We ran r2SCAN+rVV10 on Tl3Ge2Cl7 (space group I4/mmm, tetragonal) and found that its ab-plane hole mass is 0.12 m0.
When CaSb2Te4 (space group R-3m) is calculated with r2SCAN+rVV10, the ab-plane hole mass is 0.35 m0 and the effective mass of holes in the c direction is 0.75 m0.
We ran DFT (r2SCAN) on Rb2NaHoF6 (space group I4/m, tetragonal) and found that its ab-plane hole mass is 7.7 m0 and its effective mass of holes in the c direction is 7.4 m0.
We ran r2SCAN+rVV10 on Cs4HBrCl2 (space group P2/m, monoclinic) and found that its m_h* (∥ b) is 5.5 m0 and its hole effective mass at 2° from [10−1] is 29 m0.